Computed values

We ran r2SCAN molecular dynamics on the Sb knock-on in antimony telluride (tetradymite structure, bonded to 6 Te, 140-atom cell at 0 K, at r2SCAN+rVV10's lattice, kicked about 3° off the line of one of its bonds, away from that neighbour, 3° from pointing at a bonded neighbour, 127° from the c axis, on a line that passes 0.2 Å from the Te atom 3.2 Å ahead, one trajectory after a recoil of 22.6 eV) and found that its E$_{kin}$ of the PKA at 864.93 fs is 0.14 eV.
We ran r2SCAN molecular dynamics on the Hf knock-on in hafnium oxide (monoclinic baddeleyite structure, axes a < b < c, β = 99°, bonded to 7 O, 192-atom cell at 0 K, kicked about 3° off the line of one of its bonds, away from that neighbour, 16° from pointing at a bonded neighbour, 68° from the c axis, on a line that passes 0.6 Å from the O atom 2.1 Å ahead, one trajectory after a recoil of 61.6 eV) and found that its E$_{kin}$ of the PKA at 8.2 fs is 55.34 eV, its E$_{kin}$ of the PKA at 12.42 fs is 45.20 eV, its E$_{kin}$ of the PKA at 18.38 fs is 33.86 eV, its E$_{kin}$ of the PKA at 27.21 fs is 24.09 eV, its E$_{kin}$ of the PKA at 42.11 fs is 14.21 eV and its E$_{kin}$ of the PKA at 61.87 fs is 6.24 eV.